First-principles data

r2SCAN+rVV10 gives an N dangling bond bonded to two Si and one Ga, close to the interface of Si3N4 on polar GaN faces (1.4 Å into the amorphous Si3N4 from interface 1, the Ga face, (0001), of GaN against Si3N4, total charge 0, reaction: N• + H2 → N-H + H) (remark: one path at one site in one model; not checked against measurements) a forward energy barrier of 0.56 eV, a back-reaction barrier, Eb,rev of 0.41 eV and a total-energy change from initial to final state of 0.16 eV.
optB88-vdW//rev-vdW-DF2 gives CHOH(ads) on PhEt/Ru(0001) (PhEt coverage 1.3 nm⁻²) (1.59 nm² cell, PhEt: ethylbenzene) (remark: the same calculation in rev-vdW-DF2 missed its lab check on clean surfaces; an adsorbed state may be short-lived) a formation energy relative to CH4(g), H2O(g) and H2(g) of 1.35 eV.
r²SCAN predicts that an O atom (bonded to 1 In, 1 Ga and 2 Zn at 1.87 to 2.20 Å) (the lower in coupling of 2 such) in amorphous In-Ga-Zn oxide (In:Ga:Zn = 3:1:2) (defect-free, quenched sample 6) (remark: such values missed their lab check; a learned potential made the glass) has a ¹⁷O QCC (C_Q) of -2.07 MHz and an EFG tensor asymmetry of 0.71.
r2SCAN+rVV10 gives the etch step CH3Cl(g) → CH3 (on 3 Re) + Cl (on 3 Re) (CH3Cl breaking its C-Cl bond) on bare rhenium (0001) facet (lateral cell area of 1.05 nm²) (remark: not checked against measurements) an activation energy from the adsorbed state of 0.47 eV, a transition state energy with respect to the separated reactants of -0.25 eV, a transition-state energy relative to the final state, ETS − EFS of 2.85 eV and a highest overall barrier between any state and a later state on the energy profile of 0.47 eV.
HSE06 (relaxed in HSE06) predicts that interstitial H in amorphous Ga-Zn oxide (Ga:Zn = 1:2) (mean over sites) (remark: a learned potential made the glass; not checked against measurements) has an Em,min for one proton hop to another O, q = +1 of 0.62 eV.
RPBE//rev-vdW-DF2 gives cyclo[CH(SiI)CHCHCHCH]* → cyclo[CH(Si)CHCHCHCH]* + I* on the Si-terminated (111) surface of CoSi2 (remark: not checked against measurements) a ΔE_rxn (species adsorbed separately) of -0.79 eV.
rev-vdW-DF2 predicts that an ordered monolayer of the phosphonic acid C6H7O3P (R-PO(OH)2 → RPO3H* + H*, R = phenyl, H* on a surface anion) on (-111) face of bare monoclinic ZrO2 (remark: this kind of calculation missed its lab check; at one density or more, protons moved, so the layer isn't quite the equation's product) has a coverage Γ with the lowest energy per adsorbed molecule (2.25 or 4.51) of 2.25 molecules/nm².
HSE06 + Boltzmann transport with a constant mean free path gives CaNiGe (space group P4/nmm) (r2SCAN structure) (remark: not checked against measurements) an orbital magnetoresistance with the field perpendicular to the current (three-axis average, field × mean free path = 100 T nm) of 1.1 %, an orbital magnetoresistance with the field perpendicular to the current (three-axis average, field × mean free path = 1000 T nm) of 35 %, an orbital magnetoresistance with field parallel to current (average of three axes, B times mean free path = 100 T nm) of 0.52 % and an orbital magnetoresistance with field parallel to current (average of three axes, B times mean free path = 1000 T nm) of 13 %.
LC-ωPBE-D3(BJ)/SMD//B3LYP-D4 with no outer waters gives the aqueous conversion of [WO2(H3SiO4)2(H2O)2] (distorted octahedral, singlet, ligand bound by 2 O, protonated at O ×6) to [WO(H3SiO4)2(OH)2(H2O)] (octahedral, singlet, ligand bound by 2 O, protonated at O ×6) (balanced by liquid water; ligand, in any protonation state: silicate) (remark: not checked against measurements) a standard Gibbs energy change at 25 °C of -0.1 kJ/mol.
r²SCAN gives V_O containing one H in amorphous In_2Ga_3Zn_1O_x (Ga–H–In bridge in charge state -1, Ga–H 1.63 Å, H–In 2.06 Å, min. H···O separation 2.39 Å) (remark: a learned potential made the glass; this method's wavenumbers just missed their lab check) a wavenumber of the stiffest harmonic H mode of 1715 1/cm and a QB(H) of -0.49 e.
PBEsol gives pseudomorphic Pt/Al(100) (remark: the same calculation in r2SCAN+rVV10 missed its lab check on wetting; the program warned about an electronic state) an average energy per atom to desorb the whole first monolayer as free atoms of 7.51 eV.
harmonic transition-state theory on r2SCAN+rVV10//rev-vdW-DF2 gives the formation of CCCC* and C2* from open-chain C6* on IrAl(110) terminated with both Al and Ir atoms (chain-C6: a chain of bare carbon atoms) (remark: the same calculation in rev-vdW-DF2 missed its lab check on barriers) a log10(kf/s⁻¹) at 200 °C of 0.6, a log10(kf/s⁻¹) at 300 °C of 2.6, a log10(kf/s⁻¹) at 400 °C of 4.1 and a log10 of the reverse reaction rate per site in s⁻¹ at unit coverages and 300 °C of -1.8.